## trigonal magnesium palladium thallium antimonide (MgPd3TlSb) [P3m1], (0001) slab
DFT-r2SCAN results
remark: on the Tl side of (0001), nearest to Mg and Pd
r2SCAN H2O(g) dissociative chemisorption barrier: 0.54 eV
r2SCAN H2O* dissociation barrier: 0.75 eV
energy of the H2O dissociation transition state with the r2SCAN functional: 0.54 eV
final-state energy for H2O dissociation onto adjacent sites (r2SCAN): -0.04 eV

## tetragonal LaNiGa3 intermetallic [I4mm], (1 1 2) slab
DFT-r2SCAN results
remark: on the Ni side of (112), with the saddle 0.24 eV below the gas
r2SCAN H2O(g) dissociative chemisorption barrier: 0.00 eV

## Co2MnN3 [Imm2], (010) surface
DFT-r2SCAN results
remark: on (010), with the saddle 0.64 eV below the gas
r2SCAN H2O(g) dissociative chemisorption barrier: 0.00 eV

## trigonal titanium(IV) nitride [P-3m1], (0001) slab
DFT-r2SCAN results
remark: on (0001), O next to Ti, H to N and Ti
r2SCAN H2O(g) dissociative chemisorption barrier: 0.20 eV
r2SCAN H2O* dissociation barrier: 0.33 eV
energy of the H2O dissociation transition state with the r2SCAN functional: 0.2 eV

## Zr3Sn2C2 [R-3m], (0001) surface
DFT-r2SCAN results
remark: on (0001), next to Sn
r2SCAN H2O(g) dissociative chemisorption barrier: 0.37 eV
r2SCAN H2O* dissociation barrier: 0.57 eV
energy of the H2O dissociation transition state with the r2SCAN functional: 0.37 eV
final-state energy for H2O dissociation onto adjacent sites (r2SCAN): -0.34 eV

## tetragonal niobium vanadium carbide (Nb2VC3) [P4/nmm], (0 0 1) slab
DFT-r2SCAN results
remark: on the second side of (001), with the saddle 0.04 eV below the gas
r2SCAN H2O(g) dissociative chemisorption barrier: 0.00 eV

## monoclinic indium hafnium zirconium nitride (In14Hf7Zr13N30) [Pm], (0 0 1) slab
DFT-r2SCAN results
remark: on the first side of (001), next to In
r2SCAN H2O(g) dissociative chemisorption barrier: 1.56 eV
r2SCAN H2O* dissociation barrier: 1.66 eV
energy of the H2O dissociation transition state with the r2SCAN functional: 1.56 eV
final-state energy for H2O dissociation onto adjacent sites (r2SCAN): 1.08 eV

## rhombohedral titanium vanadium gold carbide (TiV2Au2C2) [R-3m], (0001) slab
DFT-r2SCAN results
remark: on (0001), next to Au
r2SCAN H2O(g) dissociative chemisorption barrier: 1.65 eV
r2SCAN H2O* dissociation barrier: 1.89 eV
energy of the H2O dissociation transition state with the r2SCAN functional: 1.65 eV

## orthorhombic LiMgMnIn12Ga2As16 [Fmm2], (1 1 1) slab
DFT-r2SCAN results
remark: on the MgIn2GaAs4 side of (111), with the saddle 0.06 eV below the gas
r2SCAN H2O(g) dissociative chemisorption barrier: 0.00 eV

## monoclinic Ir3O6(O2) [P21/c], (1 0 0) slab
DFT-r2SCAN results
remark: on (100), nearest to O
r2SCAN H2O(g) dissociative chemisorption barrier: 0.34 eV

## tetragonal Ta2WAu intermetallic [P4/mmm], (0 0 1) slab
DFT-r2SCAN results
remark: on the Ta side of (001), with the saddle 0.56 eV below the gas
r2SCAN H2O(g) dissociative chemisorption barrier: 0.00 eV

## orthorhombic GdNi4Al intermetallic [Cmmm], (1 1 0) slab
DFT-r2SCAN results
remark: on the GdNi side of (110), with the saddle 0.73 eV below the gas
r2SCAN H2O(g) dissociative chemisorption barrier: 0.00 eV